The band of the O-H stretch of OH bonded to Hf (the highest in wavenumber of 3 such; one mode per cell) at the reacting site after the step O-Hf(NEtMe)(OH)2* + H2O → O-Hf(OH)3* + HNEtMe (earlier: Hf(NEtMe)4 binds at O-H and loses NEtMe as HNEtMe, then H2O replaces the grafted group's NEtMe with OH, releasing HNEtMe (twice)) on hydroxylated α-cristobalite SiO$_{2}$(101) (single silanols, 4.9 OH/nm²) (1.6 nm² cell) was studied in rev-vdW-DF2 (remark: the product may have lower forms), where its mean length of the stretching bonds equals 0.964 Å.